Formula	Symmetry	Case	Theory	Remark	Result
LaPt2Sn2	I4/mmm	-	r2SCAN meta-GGA	doubtful	ħω_p,c 3.595 eV
NbNi2Al	P4/mmm	-	r²SCAN+rVV10	doubtful	ħω_p,c 4.975 eV
BaRhIrAl2	I-4m2	fixed BaRhIrSn2 cell	r2SCAN meta-GGA	doubtful	ħω_p,c 1.702 eV; ρ0λ along c 62.38 10⁻¹⁶ Ω m²
Sr3CaMg2	P4/mmm	fixed Ba3CaMg2 cell	r2SCAN meta-GGA	doubtful	ħω_p,c 3.565 eV
Lu2TeS	R-3m	-	r2SCAN meta-GGA	doubtful	ħω_p,c 1.260 eV; ρ0λ along c 125.4 10⁻¹⁶ Ω m²
ZrHfGe2Sb2	P4mm	-	DFT (PBEsol)	doubtful	ħω_p,c 2.454 eV; ρ0λ along c 57.10 10⁻¹⁶ Ω m²
NbW2Ir3	P4/mmm	-	DFT (PBEsol)	doubtful	ħω_p,c 5.797 eV; ρ0λ along c 12.25 10⁻¹⁶ Ω m²
HfZr2Ag	P4/mmm	-	r2SCAN meta-GGA	doubtful	ħω_p,c 2.531 eV; ρ0λ along c 30.72 10⁻¹⁶ Ω m²
Hf2NbRu2Cu	P4mm	-	DFT (PBEsol)	doubtful	ħω_p,c 2.150 eV; ρ0λ along c 53.48 10⁻¹⁶ Ω m²
TiCuAl2	I-4m2	-	DFT (PBEsol)	-	ħω_p,c 5.409 eV; mean ρ0 × λ over crystal directions 9.584 10⁻¹⁶ Ω m²; ρλ perpendicular to the c-axis 11.30 10⁻¹⁶ Ω m²; ρ0λ along c 7.348 10⁻¹⁶ Ω m²; Poisson's ratio (Voigt–Reuss–Hill average) 0.291; longitudinal acoustic velocity (polycrystalline average) 6.460 km s⁻¹
Ti2Mo2Cu	I4/mmm	-	r2SCAN meta-GGA	doubtful	ħω_p,c 3.263 eV; ρ0λ along c 16.36 10⁻¹⁶ Ω m²
Ni2CuAl	I4/mmm	-	DFT (PBEsol)	-	ħω_p,c 7.697 eV; mean ρ0 × λ over crystal directions 9.590 10⁻¹⁶ Ω m²; ρλ perpendicular to the c-axis 13.78 10⁻¹⁶ Ω m²; ρ0λ along c 5.964 10⁻¹⁶ Ω m²; relative energy E_rel (reference: P4/mmm structure) 12.51 meV atom⁻¹; Poisson's ratio (Voigt–Reuss–Hill average) 0.313